formula  case  method  remark  smallest-magnitude principal value of the ²⁷Al hyperfine tensor [MHz]  ²⁷Al principal hyperfine constant A_ii (middle in magnitude) [MHz]  ²⁷Al principal hyperfine constant A_ii (largest in magnitude) [MHz]
α-aluminum oxide  Ge-for-Al substitution paired with a C-for-Al substitution, charge -1, spin 1/2, about C3 symmetry, nucleus: Al with 6 O at 1.84 to 2.00 Å, 4.4 Å from the atom with the most spin, mean of 3 alike  HSE06  this charge is never the stable one; the isotropic part lacks core polarization  6.27  6.40  8.08
w-aluminum nitride  Zr-for-Al substitution paired with an O-for-N substitution, charge +1, spin 1/2, about Cs symmetry, nucleus: Al with 4 N at 1.86 to 1.90 Å, 3.19 Å from the atom with the most spin, mean of 2 alike  HSE06  the isotropic part lacks core polarization  13.6  14.2  17.5